Calculated properties

formula & symmetry & theory & remark & result \\
\hline
CuO$_6$PtSb & P-31c, #163 & r2SCAN & - & nearest neighbours (Pt–O) 1.99 Å; nearest neighbours (Sb–O) 1.99 Å; nearest neighbours (Cu–O) 2.08 Å \\
AlGe$_3$Y$_4$ & Pmm2, #25 & r2SCAN & - & field gradient Vzz (Al) 1.68 ×10²¹ V/m²; field gradient's asymmetry (Al) 0.89; quadrupole coupling size (Al) 5.97 MHz; highest NQR line (Al) 1.61 MHz \\
CrCl$_3$·6H$_2$O & R-3c, #167 & r²SCAN+U+rVV10 & - & magnetisation 0.15 T \\
Al$_7$Mn$_5$Zr & Cm, #8 & r2SCAN & - & mean Bader basin volume (Zr) 16.0 Å³; mean Bader basin volume (Mn) 17.0 Å³; mean Bader basin volume (Al) 13.3 Å³ \\
Ba$_2$Br$_8$Ce & C2/m, #12 & HSE06 & - & calculated band gap 2.07 eV \\
CeHS & P6$_3$/mmc, #194 & r²SCAN shifted to the HSE06 gap & - & refractive index at long wavelengths 2.49; electronic permittivity 6.22; refractive index at 589 nm 2.78; birefringence at long wavelengths 0.089; birefringence at 589 nm 0.285; onset of direct absorption at 1 per μm 2.07 eV \\
Mn$_2$Pd$_4$Pt$_3$ & C2/m, #12 & r2SCAN & metallic, and in good metals electrons carry most of the heat & bulk over shear modulus 2.88; longitudinal sound speed 4.46 km/s; transverse sound speed 2.17 km/s; mean sound speed 2.44 km/s; Debye temperature 295 K; minimum lattice thermal conductivity 0.81 W/(m K) \\
GdCu & Pm-3m & r2SCAN & - & wavelength (dip in reflectance) 470 nm; reflectance (dip in reflectance) 35 % \\
Cl$_3$EuRb & R3c, #161 & r²SCAN+rVV10 & - & electron density of states mass 0.29 m_e; effective density of conduction states at 300 K 3.8e+18 per cm³; distance to the next conduction band of its spin 0.65 eV; distance to the conduction bottom of the other spin 0.16 eV; hole mass 32 m_e; hole density of states mass 18 m_e \\
CuInPtY & F-43m, #216 & r2SCAN & - & electrons per atom (filled shells, In 5s) 1.2; band centre from the Fermi level (filled shells, In 5s) -6.19 eV; electrons per atom (filled shells, In 5p) 2.4; band centre from the Fermi level (filled shells, In 5p) -3.00 eV \\
YAu4ZnAl2 & R-3m & r2SCAN & - & interband ε2 (3 eV) 11; interband ε2 (5 eV) 5.5 \\
NiPdZnZr & F-43m, #216 & r2SCAN & - & states at the Fermi level 0.61 per eV per atom \\
O$_3$RuSr & P6$_3$mc, #186 & r2SCAN & - & mean Bader basin volume (Sr) 17.6 Å³; mean Bader basin volume (Ru) 10.6 Å³; mean Bader basin volume (O) 13.4 Å³ \\
Au$_3$PdSb$_4$Sr$_2$ & P-4m2, #115 & r²SCAN+rVV10 & - & states at the Fermi level 0.31 per eV per atom \\
Ga$_4$Ir$_3$PtSr$_2$ & P-4m2, #115 & r2SCAN & - & states at Fermi level with spin-orbit coupling 0.38 per eV per atom \\
Au$_3$Zn$_5$ & C2/m, #12 & r2SCAN & - & permittivity at 633 nm (ε1) -24; permittivity at 633 nm (ε2) 38 \\